* BiSc (Fm3̄m, no. 225), on the lattice of ScSb: LDA B0 92 GPa
* ordered Ta₀.₅Nb₀.₅N (Imm2, no. 44): PET-MAD-S 1.6 (machine-learned potential) B0 293 GPa